formula, system, functional, remark, result
α-cristobalite SiO2(101) surface with 4.9 single silanol groups per nm², "Ge atom (bonded to 4 F, and to O of the surface) of intact adsorbed GeF4, coverage 0.61 per nm²", r2SCAN ΔSCF on r2SCAN+rVV10 geometries, "not checked against measurements; a 3p hole stands in for the 3d one; at best metastable, as a reacted form is lower", "Ge 3d5/2 binding energy shift relative to Ge bonded to 4 F in gas-phase GeF4 -1.77 eV; initial-state contribution to the germanium 3d5/2 chemical shift from germanium with 4 bonded fluorine neighbours in GeF4 vapour -0.70 eV; Ge 3d5/2 BE shift due to final-state effects, referenced to Ge with 4 bonded F neighbors in GeF4 vapor -1.07 eV"
"hydroxylated α-Al2O3(0001), with 15.3 bridging OH per nm²", "Ge atom (bonded to 4 F, and to O of the surface) of intact adsorbed GeF4, coverage 0.73 per nm²", r2SCAN ΔSCF on r2SCAN+rVV10 geometries, "not checked against measurements; a 3p hole stands in for the 3d one; less sure, as electrons probably drifted into a level that the hole pulls down", "Ge 3d5/2 binding energy shift relative to Ge bonded to 4 F in gas-phase GeF4 -3.74 eV; Ge 3d5/2 BE shift due to final-state effects, referenced to Ge with 4 bonded F neighbors in GeF4 vapor -1.59 eV"
bare Cu(111), "Ge atom (in Br2Ge; bonded to 2 Br, and to 3 Cu of the surface) of reacted GeBr4 (split into Br2Ge (on Cu) and 2 × Br (on Cu)), coverage 1.14 per nm²", r2SCAN ΔSCF on r2SCAN+rVV10 geometries, not checked against measurements; a 3p hole stands in for the 3d one; other products may be lower, "E_B(Ge 3d5/2) + Φ(adsorbate-free surface) − E_B(Ge 3d5/2 of Ge bonded to 4 Br in gas-phase GeBr4) -4.46 eV; initial-state component of the Ge 3d5/2 XPS chemical shift with respect to Ge coordinated by 4 Br in gaseous GeBr4, after addition of the adsorbate-free substrate's work function -1.56 eV; relaxation contribution to the Ge 3d5/2 chemical shift relative to Ge bonded to 4 Br in the free GeBr4 molecule, after addition of the adsorbate-free substrate's work function -2.90 eV"